{"compound": "Ta3Mo", "space_group": "P4/mmm", "method": "HSE06", "ΔE_f [eV per atom]": -0.1}
{"compound": "V-Ta compound VTa", "space_group": "Cmmm", "method": "OFR2", "ΔE_f [eV per atom]": 0.1}
{"compound": "In3BNP3", "space_group": "Cm", "method": "PBEsol", "ΔE_f [eV per atom]": 0.0}
{"compound": "Hf-Zr-Ta-Ti compound Hf2ZrTa3Ti6", "space_group": "Cmmm", "method": "PBEsol", "ΔE_f [eV per atom]": 0.1}
{"compound": "lutetium manganese nickel silicide (Lu2Mn3NiSi4)", "space_group": "C222", "method": "MACE-MPA-0 (machine-learned potential)", "ΔE_f [eV per atom]": -0.7}
{"compound": "Ba2N2Cl", "space_group": "C2/c", "method": "r²SCAN", "ΔE_f [eV per atom]": -1.4}
{"compound": "YAlPAs", "space_group": "Cc", "method": "PBEsol", "ΔE_f [eV per atom]": -0.9}
{"compound": "Pb2SSe", "space_group": "I41/amd", "method": "PET-MAD-S 1.6 (machine-learned potential)", "ΔE_f [eV per atom]": -0.7}
{"compound": "CuAgCdGeTe4", "space_group": "I-4", "method": "r2SCAN+D3(BJ)-ATM+SOC", "ΔE_f [eV per atom]": -0.2}
{"compound": "La2PdPtIn2Ga4", "space_group": "C222", "method": "HSE06", "ΔE_f [eV per atom]": -0.8}
{"compound": "CdHg4SeS2Te2", "space_group": "Cm", "method": "r²SCAN", "ΔE_f [eV per atom]": -0.3}
{"compound": "zinc gallium oxide (Zn2Ga2O5)", "space_group": "R3m", "method": "MACE-MPA-0+D3(BJ) (machine-learned potential)", "ΔE_f [eV per atom]": -1.8}
{"compound": "SnPdTe3S", "space_group": "Cm", "method": "rev-vdW-DF2", "ΔE_f [eV per atom]": -0.2}
{"compound": "Ta4Si3GeS4", "space_group": "I-42m", "method": "r2SCAN+rVV10", "ΔE_f [eV per atom]": -0.7}
{"compound": "calcium platinum gallium nitride (Ca2PtGaN)", "space_group": "P4/mmm", "method": "r²SCAN", "ΔE_f [eV per atom]": -0.6}
{"compound": "La-Zn-Al compound LaZn3Al", "space_group": "I4mm", "method": "HSE06", "ΔE_f [eV per atom]": -0.4}
{"compound": "Ce-Pd-Bi compound CePdBi", "space_group": "P63/mmc", "method": "PBEsol", "ΔE_f [eV per atom]": -0.7}
{"compound": "SrMgPO4F", "space_group": "C2/c", "method": "PBEsol", "ΔE_f [eV per atom]": -3.0}
{"compound": "Cs2HgClBr3", "space_group": "Immm", "method": "r2SCAN+rVV10+SOC", "ΔE_f [eV per atom]": -1.6}
{"compound": "ZrMo3CN", "space_group": "Imm2", "method": "HSE06", "remark": "doubtful: it includes the strain energy of another functional's geometry", "ΔE_f [eV per atom]": -0.4}
{"compound": "Hf3ZrB2S2", "space_group": "P3m1", "method": "WC", "remark": "doubtful: it includes the strain energy of another functional's geometry", "ΔE_f [eV per atom]": -1.3}
{"compound": "strontium silver oxide (SrAgO2)", "space_group": "P4/mmm", "method": "PBEsol", "ΔE_f [eV per atom]": -1.5}
{"compound": "Bi-Cu-Sn compound BiCu2Sn4", "space_group": "R-3m", "method": "r²SCAN", "ΔE_f [eV per atom]": 0.1}
{"compound": "hafnium tantalum niobium carbide (HfTaNbC3)", "space_group": "P-3m1", "method": "r2SCAN+rVV10", "ΔE_f [eV per atom]": -0.9}